[PBEsol] BaNiSi (space group P4/nmm, tetragonal): density of electronic states g(E) within roughly 0.2 eV on either side of the Fermi level = 0.737 states/eV per atom, polycrystalline shear modulus in the Voigt-Reuss-Hill approximation = 14.06 GPa, VRH-averaged elastic modulus E = 34.98 GPa, single-crystal elastic constant C11 = 83.48 GPa, single-crystal elastic constant C12 = -0.19 GPa, single-crystal elastic constant C13 = 10.47 GPa
[PBEsol] Ta5Nb3 (space group P4/mmm, tetragonal), (110) surface plane, 7.0 Å thin film (remark: doubtful): density of electronic states g(E) within roughly 0.2 eV on either side of the Fermi level = 1.338 states/eV per atom
[rVV10] TaMoSe4 (space group Pm, monoclinic): density of electronic states g(E) within roughly 0.2 eV on either side of the Fermi level = 0.592 states/eV per atom, polycrystalline shear modulus in the Voigt-Reuss-Hill approximation = 28.75 GPa, VRH-averaged elastic modulus E = 72.14 GPa, Poisson's ratio (Voigt–Reuss–Hill average) = 0.255
[PBEsol] TiW2AgAl5 (space group Fmm2): density of electronic states g(E) within roughly 0.2 eV on either side of the Fermi level = 0.751 states/eV per atom
[PBEsol] RuFeSi (space group Cmcm): density of electronic states g(E) within roughly 0.2 eV on either side of the Fermi level = 0.885 states/eV per atom, spin polarization around the Fermi energy = -15.11 %, maximum site-projected spin moment = 1.812 μ_B
[HSE06] Ta2AlC MAX phase (space group P63/mmc), (11-20) surface, 6.1 Å film (remark: doubtful): density of electronic states g(E) within roughly 0.2 eV on either side of the Fermi level = 0.328 states/eV per atom
[r2SCAN] Ir2Pt (space group I4/mmm, tetragonal), (100) surface plane, 8.2 Å thin film: density of electronic states g(E) within roughly 0.2 eV on either side of the Fermi level = 1.231 states/eV per atom
[HSE06] TaAlB (space group Cmcm), (001) surface, 7.7 Å film: density of electronic states g(E) within roughly 0.2 eV on either side of the Fermi level = 0.247 states/eV per atom
[r2SCAN] ScPt2Zn2Ga2 (space group R-3m, rhombohedral), (0001) surface plane, 13.8 Å thin film: density of electronic states g(E) within roughly 0.2 eV on either side of the Fermi level = 0.454 states/eV per atom
[PBEsol] Ti3Cu4Al2 (space group P-3m1, trigonal), (11-20) surface plane, 8.5 Å thin film: density of electronic states g(E) within roughly 0.2 eV on either side of the Fermi level = 0.729 states/eV per atom, spin polarization around the Fermi energy = -4.52 %, maximum site-projected spin moment = 0.626 μ_B
[HSE06] CsAgBiCl6 (space group C2, monoclinic), (100) surface plane, 10.7 Å thin film (remark: doubtful: the average over energy may be far from the value at the Fermi level itself, and can even change the other way): density of electronic states g(E) within roughly 0.2 eV on either side of the Fermi level = 0.411 states/eV per atom
[GAM] Cu7Zn2 (space group P-62m, hexagonal): density of electronic states g(E) within roughly 0.2 eV on either side of the Fermi level = 0.275 states/eV per atom